First-principles data

crystal; case; functional; remark; result
indium zinc oxide (amorphous, 1 In per 2 Zn); O atom (neighbours Zn at 1.93 Å (which has 4 O), Zn at 1.93 Å (4 O), Zn at 1.94 Å (4 O), In at 2.22 Å (6 O)), defect-free quenched configuration #3, spectral broadening 1 eV, measured ZnO peak used as the energy calibration standard; r2SCAN with a full core hole; "such values missed their lab check; a learned potential made the glass"; "X-ray absorption onset E_onset at the O K edge (0.25 Mb criterion) 532.11 eV; center of gravity of the O K-edge absorption from 528 to 548 eV 538.85 eV; oxygen K-edge absorption peak energy (1st of 5 peaks) 534.2 eV; O K-edge absorption peak energy (2nd of 5 peaks) 535.8 eV; energy of the 3rd of 5 peaks in the O K-edge XAS spectrum 537.6 eV; 4th peak energy in O K-XANES (of 5 peaks) 539.3 eV"
amorphous indium gallium zinc oxide with an atomic ratio of In:Ga:Zn = 2:3:1; O atom (neighbours Zn at 1.96 Å (which has 4 O), In at 2.02 Å (4 O), In at 2.08 Å (5 O)), defect-free quenched configuration #7, spectral broadening 1 eV, measured ZnO peak used as the energy calibration standard; r2SCAN with a full core hole; "such values missed their lab check; a learned potential made the glass"; "X-ray absorption onset E_onset at the O K edge (0.25 Mb criterion) 531.54 eV; center of gravity of the O K-edge absorption from 528 to 548 eV 538.41 eV; oxygen K-edge absorption peak energy (1st of 5 peaks) 533.0 eV; O K-edge absorption peak energy (2nd of 5 peaks) 535.4 eV; energy of the 3rd of 5 peaks in the O K-edge XAS spectrum 537.4 eV; 4th peak energy in O K-XANES (of 5 peaks) 541.2 eV"
InGaZnO₄ (amorphous, low density, 4.75 g/cm³); "O atom (of a hydroxyl; neighbours In at 2.24 Å (which has 6 O), In at 2.25 Å (6 O), In at 2.25 Å (5 O); H at 0.977 Å; 0.98 Å from the defect) at interstitial H (charge +1; as a hydroxyl; nearest metals In at 2.8 Å, In at 2.8 Å, Ga at 2.8 Å, In at 2.9 Å and Ga at 2.9 Å), broadening = 1 eV, energy calibrated to expt. ZnO peak"; r2SCAN with a full core hole; "such values missed their lab check; a learned potential made the glass"; "X-ray absorption onset E_onset at the O K edge (0.25 Mb criterion) 533.49 eV; center of gravity of the O K-edge absorption from 528 to 548 eV 539.05 eV; oxygen K-edge absorption peak energy (1st of 2 peaks) 536.0 eV; O K-edge absorption peak energy (2nd of 2 peaks) 538.7 eV"
amorphous In-Ga-Zn oxide (In:Ga:Zn = 5:1:6); O atom (neighbours In at 2.09 Å (which has 5 O), Zn at 2.09 Å (5 O), In at 2.15 Å (6 O), In at 2.20 Å (6 O)), defect-free, quenched sample 7, 1 eV broadening, energy scale calibrated to ZnO's measured peak; LAK with a full core hole on r2SCAN geometries; "such values missed their lab check; a learned potential made the glass"; "X-ray absorption onset E_onset at the O K edge (0.25 Mb criterion) 531.22 eV; center of gravity of the O K-edge absorption from 528 to 548 eV 538.52 eV; oxygen K-edge absorption peak energy (1st of 4 peaks) 532.4 eV; O K-edge absorption peak energy (2nd of 4 peaks) 534.9 eV; energy of the 3rd of 4 peaks in the O K-edge XAS spectrum 537.6 eV; 4th peak energy in O K-XANES (of 4 peaks) 544.1 eV"
gallium zinc oxide (amorphous, 1 Ga per 5 Zn); O atom (neighbours Zn at 1.88 Å (which has 3 O), Zn at 1.96 Å (4 O), Zn at 2.00 Å (4 O), Zn at 2.08 Å (4 O)), defect-free quenched configuration #4, spectral broadening 1 eV, measured ZnO peak used as the energy calibration standard; LAK with a full core hole on r2SCAN geometries; "such values missed their lab check; a learned potential made the glass"; "X-ray absorption onset E_onset at the O K edge (0.25 Mb criterion) 531.79 eV; center of gravity of the O K-edge absorption from 528 to 548 eV 538.58 eV; oxygen K-edge absorption peak energy (1st of 5 peaks) 533.3 eV; O K-edge absorption peak energy (2nd of 5 peaks) 534.7 eV; energy of the 3rd of 5 peaks in the O K-edge XAS spectrum 537.2 eV; 4th peak energy in O K-XANES (of 5 peaks) 541.3 eV"
amorphous indium gallium zinc oxide with an atomic ratio of In:Ga:Zn = 1:4:1; O atom (neighbours Ga at 1.80 Å (which has 4 O), Ga at 2.04 Å (5 O), In at 2.14 Å (6 O)), defect-free quenched configuration #1, spectral broadening 1 eV, measured ZnO peak used as the energy calibration standard; r2SCAN with a full core hole; "such values missed their lab check; a learned potential made the glass"; "X-ray absorption onset E_onset at the O K edge (0.25 Mb criterion) 531.79 eV; center of gravity of the O K-edge absorption from 528 to 548 eV 538.54 eV; oxygen K-edge absorption peak energy (1st of 5 peaks) 534.5 eV; O K-edge absorption peak energy (2nd of 5 peaks) 538.2 eV; energy of the 3rd of 5 peaks in the O K-edge XAS spectrum 540.0 eV; 4th peak energy in O K-XANES (of 5 peaks) 541.9 eV"
amorphous indium gallium zinc oxide with an atomic ratio of In:Ga:Zn = 1:3:6; O atom (neighbours Ga at 1.83 Å (which has 4 O), Ga at 1.84 Å (4 O), Zn at 1.99 Å (4 O)), defect-free quenched configuration #7, spectral broadening 1 eV, measured ZnO peak used as the energy calibration standard; r2SCAN with half a core hole; "such values missed their lab check; a learned potential made the glass"; "X-ray absorption onset E_onset at the O K edge (0.25 Mb criterion) 532.98 eV; center of gravity of the O K-edge absorption from 528 to 548 eV 539.32 eV; oxygen K-edge absorption peak energy (1st of 3 peaks) 535.1 eV; O K-edge absorption peak energy (2nd of 3 peaks) 536.3 eV; energy of the 3rd of 3 peaks in the O K-edge XAS spectrum 538.4 eV"
amorphous In-Ga oxide (In:Ga = 2:1); O atom (neighbours Ga at 1.92 Å (which has 5 O), In at 2.09 Å (5 O), In at 2.18 Å (6 O)), defect-free, quenched sample 4, 1 eV broadening, energy scale calibrated to ZnO's measured peak; r2SCAN with a full core hole; "such values missed their lab check; a learned potential made the glass"; "X-ray absorption onset E_onset at the O K edge (0.25 Mb criterion) 531.41 eV; center of gravity of the O K-edge absorption from 528 to 548 eV 538.30 eV; oxygen K-edge absorption peak energy (1st of 2 peaks) 534.1 eV; O K-edge absorption peak energy (2nd of 2 peaks) 538.8 eV"
gallium zinc oxide (amorphous, 5 Ga per 1 Zn); O atom (neighbours Ga at 1.75 Å (which has 4 O), Ga at 1.79 Å (5 O)), defect-free quenched configuration #4, spectral broadening 1 eV, measured ZnO peak used as the energy calibration standard; r2SCAN with a full core hole; "such values missed their lab check; a learned potential made the glass"; "X-ray absorption onset E_onset at the O K edge (0.25 Mb criterion) 531.66 eV; center of gravity of the O K-edge absorption from 528 to 548 eV 538.82 eV; oxygen K-edge absorption peak energy (1st of 4 peaks) 533.9 eV; O K-edge absorption peak energy (2nd of 4 peaks) 535.6 eV; energy of the 3rd of 4 peaks in the O K-edge XAS spectrum 538.0 eV; 4th peak energy in O K-XANES (of 4 peaks) 545.2 eV"
amorphous indium gallium zinc oxide with an atomic ratio of In:Ga:Zn = 1:2:1; "O atom (neighbours Ga at 1.94 Å (which has 5 O), Ga at 1.98 Å (5 O), Zn at 1.99 Å (4 O), Zn at 2.48 Å (4 O); 2.53 Å from the defect) at an O vacancy (charge 0; the missing O was bonded to 1 In and 2 Zn; nearest metals Zn at 1.6 Å, In at 1.6 Å, Zn at 1.9 Å, Ga at 3.4 Å and Ga at 3.6 Å), broadening = 1 eV, energy calibrated to expt. ZnO peak"; LAK with a full core hole on r2SCAN geometries; "such values missed their lab check; a learned potential made the glass"; "X-ray absorption onset E_onset at the O K edge (0.25 Mb criterion) 531.83 eV; center of gravity of the O K-edge absorption from 528 to 548 eV 538.22 eV; oxygen K-edge absorption peak energy (1st of 3 peaks) 533.3 eV; O K-edge absorption peak energy (2nd of 3 peaks) 534.9 eV; energy of the 3rd of 3 peaks in the O K-edge XAS spectrum 540.5 eV"
amorphous In-Ga-Zn oxide (In:Ga:Zn = 3:2:1); O atom (neighbours Ga at 1.85 Å (which has 4 O), In at 2.05 Å (5 O), In at 2.12 Å (6 O)), defect-free, quenched sample 4, 1 eV broadening, energy scale calibrated to ZnO's measured peak; LAK with a full core hole on r2SCAN geometries; "such values missed their lab check; a learned potential made the glass"; "X-ray absorption onset E_onset at the O K edge (0.25 Mb criterion) 531.92 eV; center of gravity of the O K-edge absorption from 528 to 548 eV 538.54 eV; oxygen K-edge absorption peak energy (1st of 2 peaks) 534.0 eV; O K-edge absorption peak energy (2nd of 2 peaks) 538.7 eV"
indium zinc oxide (amorphous, 2 In per 1 Zn); "O atom (neighbours Zn at 1.98 Å (which has 3 O), Zn at 2.09 Å (5 O), In at 2.20 Å (6 O), In at 2.23 Å (5 O); 2.45 Å from the defect) at an O vacancy (charge 0; the missing O was bonded to 3 In and 1 Zn; nearest metals In at 1.7 Å, Zn at 1.8 Å, In at 2.2 Å, In at 3.0 Å and In at 3.3 Å), broadening = 1 eV, energy calibrated to expt. ZnO peak"; r2SCAN with half a core hole; "such values missed their lab check; a learned potential made the glass; it may ionize in a larger cell"; "X-ray absorption onset E_onset at the O K edge (0.25 Mb criterion) 530.69 eV; center of gravity of the O K-edge absorption from 528 to 548 eV 538.23 eV; oxygen K-edge absorption peak energy (1st of 2 peaks) 534.4 eV; O K-edge absorption peak energy (2nd of 2 peaks) 537.8 eV"
amorphous In2O3; O atom (neighbours In at 2.08 Å (which has 5 O), In at 2.17 Å (6 O), In at 2.20 Å (6 O), In at 2.58 Å (6 O)), defect-free, quenched sample 5, 1 eV broadening, energy scale calibrated to ZnO's measured peak; LAK with a full core hole on r2SCAN geometries; "such values missed their lab check; a learned potential made the glass"; "X-ray absorption onset E_onset at the O K edge (0.25 Mb criterion) 531.34 eV; center of gravity of the O K-edge absorption from 528 to 548 eV 537.80 eV; oxygen K-edge absorption peak energy (1st of 2 peaks) 533.5 eV; O K-edge absorption peak energy (2nd of 2 peaks) 537.9 eV"
amorphous Ga-Zn oxide (Ga:Zn = 1:2); O atom (neighbours Ga at 1.87 Å (which has 4 O), Zn at 1.95 Å (4 O), Zn at 2.01 Å (4 O), Zn at 2.05 Å (4 O)), defect-free, quenched sample 1, 1 eV broadening, energy scale calibrated to ZnO's measured peak; r2SCAN with a full core hole; "such values missed their lab check; a learned potential made the glass"; "X-ray absorption onset E_onset at the O K edge (0.25 Mb criterion) 532.90 eV; center of gravity of the O K-edge absorption from 528 to 548 eV 538.57 eV; oxygen K-edge absorption peak energy (1st of 2 peaks) 537.5 eV; O K-edge absorption peak energy (2nd of 2 peaks) 542.1 eV"
amorphous indium gallium zinc oxide with an atomic ratio of In:Ga:Zn = 2:1:3; "O atom (of a hydroxyl; neighbours Zn at 2.01 Å (which has 5 O), Zn at 2.01 Å (4 O), Zn at 2.02 Å (4 O); H at 0.971 Å; 0.97 Å from the defect) at interstitial H (charge +1; as a hydroxyl; nearest metals Zn at 2.2 Å, Zn at 2.4 Å, Zn at 2.4 Å, Zn at 2.5 Å and Zn at 3.2 Å), broadening = 1 eV, energy calibrated to expt. ZnO peak"; r2SCAN with a full core hole; "such values missed their lab check; a learned potential made the glass; includes a lasting rearrangement of the glass"; "X-ray absorption onset E_onset at the O K edge (0.25 Mb criterion) 533.65 eV; center of gravity of the O K-edge absorption from 528 to 548 eV 539.82 eV; oxygen K-edge absorption peak energy (1st of 2 peaks) 535.4 eV; O K-edge absorption peak energy (2nd of 2 peaks) 538.3 eV"
amorphous indium gallium zinc oxide with an atomic ratio of In:Ga:Zn = 3:1:1; O atom (neighbours In at 2.10 Å (which has 6 O), Zn at 2.11 Å (4 O), In at 2.12 Å (5 O), In at 2.23 Å (6 O)), defect-free quenched configuration #8, spectral broadening 1 eV, measured ZnO peak used as the energy calibration standard; r2SCAN with a full core hole; "such values missed their lab check; a learned potential made the glass"; "X-ray absorption onset E_onset at the O K edge (0.25 Mb criterion) 531.87 eV; center of gravity of the O K-edge absorption from 528 to 548 eV 538.08 eV; oxygen K-edge absorption peak energy (1st of 3 peaks) 533.8 eV; O K-edge absorption peak energy (2nd of 3 peaks) 537.3 eV; energy of the 3rd of 3 peaks in the O K-edge XAS spectrum 539.0 eV"
indium gallium oxide (amorphous, 1 In per 1 Ga); O atom (neighbours Ga at 1.88 Å (which has 4 O), Ga at 1.95 Å (5 O), In at 2.09 Å (5 O)), defect-free quenched configuration #5, spectral broadening 1 eV, measured ZnO peak used as the energy calibration standard; r2SCAN with a full core hole; "such values missed their lab check; a learned potential made the glass"; "X-ray absorption onset E_onset at the O K edge (0.25 Mb criterion) 532.24 eV; center of gravity of the O K-edge absorption from 528 to 548 eV 538.86 eV; oxygen K-edge absorption peak energy (1st of 3 peaks) 534.2 eV; O K-edge absorption peak energy (2nd of 3 peaks) 538.3 eV; energy of the 3rd of 3 peaks in the O K-edge XAS spectrum 540.6 eV"
amorphous In-Zn oxide (In:Zn = 5:1); O atom (neighbours In at 2.10 Å (which has 6 O), In at 2.19 Å (6 O), In at 2.29 Å (6 O), In at 2.39 Å (6 O)), defect-free, quenched sample 6, 1 eV broadening, energy scale calibrated to ZnO's measured peak; r2SCAN with a full core hole; "such values missed their lab check; a learned potential made the glass"; "X-ray absorption onset E_onset at the O K edge (0.25 Mb criterion) 531.13 eV; center of gravity of the O K-edge absorption from 528 to 548 eV 538.15 eV; oxygen K-edge absorption peak energy (1st of 3 peaks) 532.5 eV; O K-edge absorption peak energy (2nd of 3 peaks) 538.4 eV; energy of the 3rd of 3 peaks in the O K-edge XAS spectrum 544.1 eV"
amorphous In-Zn oxide (In:Zn = 1:1); O atom (neighbours In at 2.08 Å (which has 6 O), In at 2.15 Å (6 O), In at 2.17 Å (6 O), In at 2.59 Å (6 O)), defect-free, quenched sample 5, 1 eV broadening, energy scale calibrated to ZnO's measured peak; r2SCAN with a full core hole; "such values missed their lab check; a learned potential made the glass"; "X-ray absorption onset E_onset at the O K edge (0.25 Mb criterion) 531.22 eV; center of gravity of the O K-edge absorption from 528 to 548 eV 538.22 eV; oxygen K-edge absorption peak energy (1st of 4 peaks) 532.7 eV; O K-edge absorption peak energy (2nd of 4 peaks) 537.8 eV; energy of the 3rd of 4 peaks in the O K-edge XAS spectrum 544.1 eV; 4th peak energy in O K-XANES (of 4 peaks) 546.7 eV"
indium gallium oxide (amorphous, 1 In per 2 Ga); O atom (neighbours Ga at 1.90 Å (which has 4 O), In at 2.08 Å (7 O), In at 2.25 Å (6 O), In at 2.28 Å (6 O)), defect-free quenched configuration #7, spectral broadening 1 eV, measured ZnO peak used as the energy calibration standard; r2SCAN with a full core hole; "such values missed their lab check; a learned potential made the glass"; "X-ray absorption onset E_onset at the O K edge (0.25 Mb criterion) 532.65 eV; center of gravity of the O K-edge absorption from 528 to 548 eV 538.30 eV; oxygen K-edge absorption peak energy (1st of 2 peaks) 534.2 eV; O K-edge absorption peak energy (2nd of 2 peaks) 537.3 eV"
amorphous indium gallium zinc oxide with an atomic ratio of In:Ga:Zn = 5:1:3; O atom (neighbours Zn at 1.99 Å (which has 4 O), In at 2.21 Å (5 O), In at 2.26 Å (6 O), In at 2.35 Å (6 O)), defect-free quenched configuration #6, spectral broadening 1 eV, measured ZnO peak used as the energy calibration standard; LAK with a full core hole on r2SCAN geometries; "such values missed their lab check; a learned potential made the glass"; "X-ray absorption onset E_onset at the O K edge (0.25 Mb criterion) 531.31 eV; center of gravity of the O K-edge absorption from 528 to 548 eV 537.88 eV; oxygen K-edge absorption peak energy (1st of 3 peaks) 532.8 eV; O K-edge absorption peak energy (2nd of 3 peaks) 536.8 eV; energy of the 3rd of 3 peaks in the O K-edge XAS spectrum 543.8 eV"
indium gallium oxide (amorphous, 3 In per 1 Ga); O atom (neighbours Ga at 1.93 Å (which has 4 O), In at 2.13 Å (5 O), In at 2.27 Å (6 O), In at 2.29 Å (6 O)), defect-free quenched configuration #5, spectral broadening 1 eV, measured ZnO peak used as the energy calibration standard; r2SCAN with a full core hole; "such values missed their lab check; a learned potential made the glass"; "X-ray absorption onset E_onset at the O K edge (0.25 Mb criterion) 532.05 eV; center of gravity of the O K-edge absorption from 528 to 548 eV 538.22 eV; oxygen K-edge absorption peak energy (1st of 2 peaks) 533.8 eV; O K-edge absorption peak energy (2nd of 2 peaks) 538.2 eV"
amorphous In-Ga-Zn oxide (In:Ga:Zn = 4:2:3); mean spectrum of 8 random O atoms, defect-free, quenched sample 6, 1 eV broadening, energy scale calibrated to ZnO's measured peak; LAK with a full core hole on r2SCAN geometries; "such values missed their lab check; a learned potential made the glass"; "X-ray absorption onset E_onset at the O K edge (0.25 Mb criterion) 531.75 eV; center of gravity of the O K-edge absorption from 528 to 548 eV 538.55 eV; oxygen K-shell absorption peak energy E_p (only peak) 534.1 eV"
amorphous In-Zn oxide (In:Zn = 1:5); O atom (neighbours Zn at 1.96 Å (which has 4 O), Zn at 2.00 Å (5 O), In at 2.16 Å (6 O), In at 2.18 Å (6 O)), defect-free, quenched sample 1, 1 eV broadening, energy scale calibrated to ZnO's measured peak; r2SCAN with half a core hole; "such values missed their lab check; a learned potential made the glass"; "X-ray absorption onset E_onset at the O K edge (0.25 Mb criterion) 531.44 eV; center of gravity of the O K-edge absorption from 528 to 548 eV 538.90 eV; oxygen K-edge absorption peak energy (1st of 2 peaks) 534.7 eV; O K-edge absorption peak energy (2nd of 2 peaks) 539.1 eV"
amorphous indium gallium zinc oxide with an atomic ratio of In:Ga:Zn = 1:3:2; O atom (neighbours Zn at 1.91 Å (which has 4 O), Zn at 1.93 Å (4 O), Zn at 2.01 Å (4 O), Ga at 2.23 Å (5 O)), defect-free quenched configuration #5, spectral broadening 1 eV, measured ZnO peak used as the energy calibration standard; LAK with a full core hole on r2SCAN geometries; "such values missed their lab check; a learned potential made the glass"; "X-ray absorption onset E_onset at the O K edge (0.25 Mb criterion) 531.76 eV; center of gravity of the O K-edge absorption from 528 to 548 eV 538.72 eV; oxygen K-edge absorption peak energy (1st of 2 peaks) 534.2 eV; O K-edge absorption peak energy (2nd of 2 peaks) 540.1 eV"
gallium zinc oxide (amorphous, 2 Ga per 1 Zn); mean spectrum of 8 random O atoms, defect-free quenched configuration #4, spectral broadening 1 eV, measured ZnO peak used as the energy calibration standard; r2SCAN with half a core hole; "such values missed their lab check; a learned potential made the glass"; "X-ray absorption onset E_onset at the O K edge (0.25 Mb criterion) 532.62 eV; center of gravity of the O K-edge absorption from 528 to 548 eV 539.16 eV; oxygen K-edge absorption peak energy (1st of 2 peaks) 535.4 eV; O K-edge absorption peak energy (2nd of 2 peaks) 539.0 eV"
amorphous In-Ga-Zn oxide (In:Ga:Zn = 4:1:1); "O atom (neighbours Zn at 1.93 Å (which has 4 O), In at 2.11 Å (6 O), In at 2.15 Å (5 O), In at 2.53 Å (4 O); 3.1 Å from the defect) at an O vacancy (charge 0; the missing O was bonded to 4 In; nearest metals In at 1.8 Å, In at 2.1 Å, In at 2.2 Å, In at 2.8 Å and In at 3.5 Å), 1 eV broadening, energy scale calibrated to ZnO's measured peak"; r2SCAN with half a core hole; "such values missed their lab check; a learned potential made the glass; includes a lasting rearrangement of the glass"; "X-ray absorption onset E_onset at the O K edge (0.25 Mb criterion) 530.86 eV; center of gravity of the O K-edge absorption from 528 to 548 eV 538.07 eV; oxygen K-edge absorption peak energy (1st of 4 peaks) 533.3 eV; O K-edge absorption peak energy (2nd of 4 peaks) 535.4 eV; energy of the 3rd of 4 peaks in the O K-edge XAS spectrum 538.5 eV; 4th peak energy in O K-XANES (of 4 peaks) 544.5 eV"
amorphous Ga-Zn oxide (Ga:Zn = 1:1); O atom (neighbours Ga at 1.81 Å (which has 4 O), Zn at 1.89 Å (4 O), Zn at 1.90 Å (4 O)), defect-free, quenched sample 3, 1 eV broadening, energy scale calibrated to ZnO's measured peak; r2SCAN with a full core hole; "such values missed their lab check; a learned potential made the glass"; "X-ray absorption onset E_onset at the O K edge (0.25 Mb criterion) 532.22 eV; center of gravity of the O K-edge absorption from 528 to 548 eV 538.57 eV; oxygen K-edge absorption peak energy (1st of 2 peaks) 535.5 eV; O K-edge absorption peak energy (2nd of 2 peaks) 540.2 eV"
indium gallium oxide (amorphous, 1 In per 5 Ga); O atom (neighbours Ga at 1.81 Å (which has 4 O), Ga at 1.84 Å (4 O), In at 2.25 Å (6 O)), defect-free quenched configuration #8, spectral broadening 1 eV, measured ZnO peak used as the energy calibration standard; r2SCAN with half a core hole; "such values missed their lab check; a learned potential made the glass"; "X-ray absorption onset E_onset at the O K edge (0.25 Mb criterion) 532.69 eV; center of gravity of the O K-edge absorption from 528 to 548 eV 539.14 eV; oxygen K-shell absorption peak energy E_p (only peak) 537.7 eV"
amorphous indium gallium zinc oxide with an atomic ratio of In:Ga:Zn = 3:1:2; O atom (neighbours Ga at 1.83 Å (which has 4 O), Zn at 1.97 Å (4 O), In at 2.05 Å (5 O), Zn at 2.42 Å (6 O)), defect-free quenched configuration #6, spectral broadening 1 eV, measured ZnO peak used as the energy calibration standard; LAK with a full core hole on r2SCAN geometries; "such values missed their lab check; a learned potential made the glass"; "X-ray absorption onset E_onset at the O K edge (0.25 Mb criterion) 532.13 eV; center of gravity of the O K-edge absorption from 528 to 548 eV 538.67 eV; oxygen K-edge absorption peak energy (1st of 2 peaks) 535.2 eV; O K-edge absorption peak energy (2nd of 2 peaks) 541.1 eV"